Calculated properties

[DFT (PBEsol)] SnGe3Si4C8 in R3m: ρ = 4.854 g/cc, average nearest-neighbor distance = 1.917 Å, a = 6.410 Å, c-axis lattice parameter = 15.72 Å, average bond length from Sn to its 4 closest atoms = 2.081 Å, average bond length from Ge to its 4 closest atoms = 1.978 Å
[DFT (PBEsol)] TaNb2W3C5 in #8: ρ = 12.89 g/cc, average nearest-neighbor distance = 2.114 Å, a = 5.383 Å, unit-cell parameter b = 9.343 Å, c-axis lattice parameter = 5.337 Å, β angle of the conventional unit cell = 110.1 deg
[DFT (PBEsol)] CsK3Cl2I2 in #139: ρ = 2.944 g/cc, average nearest-neighbor distance = 3.379 Å, a = 6.811 Å, c-axis lattice parameter = 13.98 Å, average bond length from K to its 6 closest atoms = 3.419 Å, average bond length from Cs to its 6 closest atoms = 3.490 Å
[DFT (PBE)] In4Al4As3PSb4 in R3m: ρ = 4.614 g/cc, average nearest-neighbor distance = 2.557 Å, a = 8.753 Å, c-axis lattice parameter = 21.32 Å, average bond length from As to its 4 closest atoms = 2.634 Å, average bond length from P to its 4 closest atoms = 2.572 Å